an isolated pair of neutral B and P atoms, lowest electronic state found, relative to the separate atoms
functional: scalar-relativistic LDA
remark: not checked against measurements
interaction energy (0.07 Å apart): 9747.4 eV
interaction energy (0.1 Å apart): 5792.5 eV
interaction energy (0.125 Å apart): 4073.0 eV
interaction energy (0.15 Å apart): 3012.5 eV
interaction energy (0.2 Å apart): 1832.2 eV
interaction energy (0.25 Å apart): 1212.2 eV

free pair of neutral sodium and silicon atoms, lowest-energy state found, with respect to the isolated atoms
functional: scalar-relativistic LDA
remark: not checked against measurements
interaction energy (0.1 Å apart): 11437.5 eV
interaction energy (0.125 Å apart): 8028.9 eV
interaction energy (0.15 Å apart): 5929.7 eV
interaction energy (0.2 Å apart): 3523.3 eV
interaction energy (0.25 Å apart): 2225.5 eV
interaction energy (0.3 Å apart): 1472.2 eV

an isolated pair of neutral Zn and La atoms, lowest electronic state found, relative to the separate atoms
functional: scalar-relativistic CCSD(T)
remark: not checked against measurements
interaction energy (0.4 Å apart): 4697.9 eV
interaction energy (0.45 Å apart): 3287.7 eV
interaction energy (0.5 Å apart): 2364.0 eV
interaction energy (0.6 Å apart): 1318.1 eV
interaction energy (0.7 Å apart): 776.1 eV
interaction energy (0.8 Å apart): 462.3 eV

an isolated pair of neutral Li and Ti atoms, lowest electronic state found, relative to the separate atoms
functional: scalar-relativistic ωB97M-V
remark: not checked against measurements
interaction energy (1.3 Å apart): 5.621 eV
interaction energy (1.4 Å apart): 3.978 eV
interaction energy (1.5 Å apart): 2.888 eV
interaction energy (1.6 Å apart): 2.105 eV
interaction energy (1.8 Å apart): 0.990 eV
interaction energy (2 Å apart): 0.250 eV